Computed values

Q: What does r²SCAN give for BiSc4O5 (space group I-4m2)?
A: The crystal density is 5.25 g cm⁻³, the energy above the convex hull of competing phases is 162 meV per atom, the cohesive energy (E_coh) is 6.43 eV per atom and the total DOS at the Fermi energy is 0.09 per eV per atom.